{"formula": "TlBiS₂ (thallium bismuth sulfide)", "sg": "R3̄m", "case": "under uniaxial strain of -1.2% in the [112̄0] direction", "xc": "DFT-PBEsol", "energy relative to the unstrained structure [meV per atom]": 0.690, "uniaxial normal stress (compression negative) [GPa]": -0.680}